First-principles data

Q: What does rev-vdW-DF2 on r²SCAN+rVV10 geometries give for one He atom in hydrogenated amorphous silicon carbonitride (SiCN:H) with 21% H (modelled as Si46N32C26H28) (at one cell's lowest site, centred 2.52 Å from the nearest atom of the undisturbed glass, closest contact He to H 2.52 Å) (remark: not checked against measurements; the glass is a bond-switching model)?
A: The dissolution energy (referenced to the free gas, negative if favorable) is -0.03 eV.

Task: estimate the PBEsol on rescaled r²SCAN geometries result for H at a vacancy trap on the Al sublattice of ruthenium aluminide [Pm-3m] (H surrounded by 1 Ru and 1 Al, one Ru transferred from the Ru to the Al sublattice, including the cost of creating the vacancy, relative to H in gas-phase H2 and pure elemental Al) (remark: not checked against measurements).
Answer: solution energy without ZPE correction 3.44 eV and impurity solution energy after r2SCAN zero-point correction 3.50 eV

Q: What does r²SCAN+rVV10 on r²SCAN geometries give for an excess Mo atom in non-crystalline GeO2 (q = +3, midgap Fermi level, mean over the most stable site in each supercell) (remark: not checked against measurements; a learned potential made the glass)?
A: The E_sol (ref. bulk Mo) is 0.24 eV and the solution energy relative to an isolated Mo atom is -5.75 eV.

Task: estimate the rev-vdW-DF2 on r²SCAN+rVV10 geometries result for one N2 molecule in sp²-bonded a-BN (deepest energy well in a single cell, centered 3.13 Å from the closest atom of the undisturbed matrix, with a closest contact of 2.97 Å between N and B) (remark: not checked against measurements; the glass is a bond-switching model; for the intact gas, which may also react with the glass).
Answer: dissolution energy (referenced to the free gas, negative if favorable) -0.27 eV

Q: What does r²SCAN give for an excess Zn atom in non-crystalline Al3O3N (q = +1, midgap Fermi level, mean over the most stable site in each supercell) (remark: not checked against measurements; a learned potential made the glass; the glass settled further in some cells)?
A: The E_sol (ref. bulk Zn) is 2.20 eV and the solution energy relative to an isolated Zn atom is 0.73 eV.

Q: What does RPBE on r²SCAN geometries give for a gold atom occupying a nitrogen lattice site in tetragonal Ti2N [P42/mnm] (remark: not checked against measurements)?
A: The E_sol(Au) vs. bulk Au and N2 is 7.31 eV.

Task: estimate the r²SCAN result for an extra W atom in amorphous TaC (relaxed from the largest voids, mean over sites) (remark: not checked against measurements; a learned potential made the glass; the glass settled further at some sites).
Answer: E_sol (ref. bulk W) -0.12 eV

Task: estimate the r²SCAN result for a tantalum atom occupying a molybdenum lattice site (Ta_Mo) in molybdenum disilicide [I4/mmm] (remark: not checked against measurements; may not be converged with the cell's size).
Answer: defect formation energy of dissolved Ta, chemical potentials fixed by bulk Ta and bulk Mo 0.40 eV

Q: What does RPBE on r²SCAN geometries give for indium in an interstitial position (In_i) in titanium disilicide [Fddd] (remark: not checked against measurements; it pushes an atom of Si off its site)?
A: The dissolution energy of In, referenced to bulk In is 3.93 eV.

Q: What does optB86b-vdW on r²SCAN geometries give for lithium in an interstitial position (Li_i) in TiAlN2 [I4_1/amd] (atomically ordered alloy) (remark: not checked against measurements)?
A: The dissolution energy of Li, referenced to bulk Li is 4.27 eV.

Task: estimate the r²SCAN+rVV10 result for one N2 molecule in organosilicate glass (SiCOH) with two methyl groups to three Si (modelled as Si27C18O45H54) (at one cell's lowest site, centred 3.12 Å from the nearest atom of the undisturbed glass, closest contact N to H 2.66 Å) (remark: not checked against measurements; the glass is a bond-switching model).
Answer: dissolution energy (referenced to the free gas, negative if favorable) -0.27 eV and ZPE correction to E_sol 0.02 eV

Q: What does r²SCAN+rVV10 on r²SCAN geometries give for an isolated Mo atom dissolved in borosilicate glass (B/Si = 4/15) (defect charge 0, energetically preferred site of each cell, arithmetic mean over cells) (remark: not checked against measurements; the glass is a bond-switching model)?
A: The E_sol (ref. bulk Mo) is 4.99 eV and the solution energy relative to an isolated Mo atom is -0.99 eV.

Task: estimate the r²SCAN+rVV10 on rescaled r²SCAN geometries result for O trapped at a vacancy of Al in Ni3Al [Pm-3m] (O next to 4 Ni and 1 Al, including the vacancy's formation, O taken from O2 gas, removed Al referred to the pure element) (remark: not checked against measurements; run without spin, though r2SCAN would give the crystal moments).
Answer: solution energy without ZPE correction 2.32 eV and impurity solution energy after r2SCAN zero-point correction 2.35 eV

Task: estimate the RPBE on r²SCAN geometries result for cobalt in an interstitial position (Co_i) in Ta2AlC [P6_3/mmc] (remark: not checked against measurements).
Answer: dissolution energy of Co, referenced to bulk Co 0.66 eV

Q: What does HSE06 on r²SCAN geometries give for an excess Ni atom in non-crystalline Al2O3 (defect charge 0, energetically preferred site of each cell, arithmetic mean over cells) (remark: not checked against measurements; a learned potential made the glass)?
A: The solution energy relative to an isolated Ni atom is -1.26 eV.

Q: What does DD-PBE0 on r²SCAN geometries give for an extra Li atom in hydrogenated amorphous silicon carbonitride (SiCN:H) with 39% H (charge 0, mean over cells' lowest sites) (remark: not checked against measurements; the glass is a bond-switching model; charge or spin leaves the guest in some cells; the glass settled further in some cells)?
A: The solution energy relative to an isolated Li atom is -1.18 eV.

Q: What does RPBE on rescaled r²SCAN geometries give for interstitial O in IrSi [Pnma] (most stable site, O taken from O2 gas) (remark: not checked against measurements)?
A: The solution energy without ZPE correction is 0.51 eV and the impurity solution energy after r2SCAN zero-point correction is 0.57 eV.

Q: What does DD-PBE0 on r²SCAN geometries give for one Cd atom dissolved in the fluorosilicate dielectric (SiOF) with 7% F (q = +1, midgap Fermi level, mean over the most stable site in each supercell) (remark: not checked against measurements; the glass is a bond-switching model)?
A: The solution energy relative to an isolated Cd atom is 0.07 eV.

Task: estimate the r²SCAN+rVV10 on rescaled r²SCAN geometries result for the Br–vacancy complex in rhodium [Fm-3m] (Br neighboring 12 Rh, incl. vacancy formation, μ_Br from HBr with H2 as product) (remark: not checked against measurements).
Answer: solution energy without ZPE correction 3.30 eV and impurity solution energy after r2SCAN zero-point correction 3.29 eV

Task: estimate the PBEsol on r²SCAN geometries result for a platinum atom occupying a cobalt lattice site (Pt_Co) in cobalt disilicide [Fm-3m] (remark: not checked against measurements).
Answer: defect formation energy of dissolved Pt, chemical potentials fixed by bulk Pt and bulk Co 0.18 eV

Task: estimate the r²SCAN on r²SCAN+rVV10 geometries result for one H2O molecule in amorphous silicon oxycarbide with 9% C and no H (modelled as Si42C10O64) (at one cell's lowest site, centred 2.31 Å from the nearest atom of the undisturbed glass, closest contact H to O 1.82 Å) (remark: not checked against measurements; the glass is a bond-switching model; for the intact gas, which may also react with the glass).
Answer: dissolution energy (referenced to the free gas, negative if favorable) -0.58 eV

Task: estimate the RPBE on rescaled r²SCAN geometries result for oxygen in an interstitial position (O_i) in palladium [Fm-3m] (lowest-energy site, O coordinated by 4 Pd, relative to gas-phase O2) (remark: the same calculation in r2SCAN missed its lab check on heats of solution; run without spin, though r2SCAN would give the crystal moments).
Answer: solution energy without ZPE correction 0.95 eV and impurity solution energy after r2SCAN zero-point correction 0.99 eV

Q: What does optB86b-vdW on r²SCAN geometries give for a silver atom occupying a tantalum lattice site (Ag_Ta) in tantalum hemicarbide [P-3m1] (rich limits from the elemental reference phases or the onset of spontaneous vacancy formation, neglecting secondary compound phases) (remark: not checked against measurements)?
A: The defect formation energy of dissolved Ag, Ta-rich chemical potentials, bulk Ag reference is 3.84 eV and the defect formation energy of dissolved Ag, C-rich chemical potentials, bulk Ag reference is 2.84 eV.

Q: What does DD-PBE0 on r²SCAN geometries give for an excess Mo atom in non-crystalline Zr2Al2O7 (defect charge 0, energetically preferred site of each cell, arithmetic mean over cells) (remark: not checked against measurements; a learned potential made the glass; an electronic state is unsure)?
A: The solution energy relative to an isolated Mo atom is -1.53 eV.

Task: estimate the DD-PBE0 on r²SCAN geometries result for an extra K atom in organosilicate glass (SiCOH) with CH2 as a quarter of its bridges (q = +1, midgap Fermi level, mean over the most stable site in each supercell) (remark: not checked against measurements; the glass is a bond-switching model).
Answer: solution energy relative to an isolated K atom -2.69 eV

Task: estimate the rev-vdW-DF2 on r²SCAN+rVV10 geometries result for one Ne atom in amorphous Si2N2O (at one cell's lowest site, centred 3.19 Å from the nearest atom of the undisturbed glass, closest contact Ne to O 3.19 Å) (remark: not checked against measurements; a learned potential made the glass).
Answer: dissolution energy (referenced to the free gas, negative if favorable) -0.14 eV

Task: estimate the PBEsol on r²SCAN geometries result for an extra Cu atom in amorphous Sc2O3 (charge 0, mean over cells' lowest sites) (remark: not checked against measurements; a learned potential made the glass; charge or spin leaves the guest in some cells).
Answer: E_sol (ref. bulk Cu) 2.35 eV and solution energy relative to an isolated Cu atom -1.72 eV

Task: estimate the r²SCAN result for an excess Re atom in non-crystalline Ta2N (inserted into the largest voids, then relaxed, average over sites) (remark: not checked against measurements; a learned potential made the glass).
Answer: E_sol (ref. bulk Re) 0.59 eV

Q: What does r²SCAN give for H at a vacancy trap on the Al sublattice of Mo3Al [Pm-3n] (H neighboring 3 Mo, incl. Al vacancy formation, μ_H from H2(g), μ_Al from pure Al) (remark: not checked against measurements)?
A: The solution energy without ZPE correction is 3.35 eV and the heat of solution with zero-point correction is 3.39 eV.

Task: estimate the HSE06 on r²SCAN geometries result for an extra In atom in amorphous SiO2 (charge +2, Fermi level at mid-gap, mean over cells' lowest sites) (remark: not checked against measurements; a learned potential made the glass).
Answer: solution energy relative to an isolated In atom 1.05 eV

Task: estimate the r²SCAN result for an extra Na atom in amorphous TaC (relaxed from the largest voids, mean over sites) (remark: not checked against measurements; a learned potential made the glass; the glass settled further at some sites).
Answer: E_sol (ref. bulk Na) 0.62 eV

Q: What does PBEsol on rescaled r²SCAN geometries give for P at a vacancy trap on the Ni sublattice of nickel monoaluminide [Pm-3m] (P coordinated by 8 Al and 6 Ni, vacancy formation energy included, P from PH3 releasing H2, removed Ni referenced to elemental Ni) (remark: not checked against measurements)?
A: The solution energy without ZPE correction is 1.89 eV and the impurity solution energy after r2SCAN zero-point correction is 1.70 eV.